the reaction dmbd* + O* → CH3C(CH)C(CH2)CH3* + OH* on Ru(10-15), dmbd: 2,3-dimethylbutadiene
functional: harmonic transition-state theory on RPBE//rev-vdW-DF2
base-10 logarithm of the per-site forward rate constant in s⁻¹ at 200 °C and unit coverages: -8.2
base-10 logarithm of the per-site forward rate constant in s⁻¹ at 300 °C and unit coverages: -4.6
base-10 logarithm of the per-site forward rate constant in s⁻¹ at 400 °C and unit coverages: -2.1
log10 of the backward rate constant in site⁻¹ s⁻¹ at 300 °C and unit coverages: 1.7

dissociation of adsorbed AlH2F into adsorbed AlHF and H on Mo(110)
functional: harmonic transition-state theory on r²SCAN+rVV10//rev-vdW-DF2
remark: the same calculation in rev-vdW-DF2 missed its lab check on barriers
decadic logarithm of the forward rate coefficient in s⁻¹ at 200 °C: 12.7
decadic logarithm of the forward rate coefficient in s⁻¹ at 300 °C: 12.7
decadic logarithm of the forward rate coefficient in s⁻¹ at 400 °C: 12.7
log10 of the backward rate constant in site⁻¹ s⁻¹ at 300 °C and unit coverages: 11.3
log₁₀ of the surface reaction probability per collision from the gas phase at 300 °C: 0.0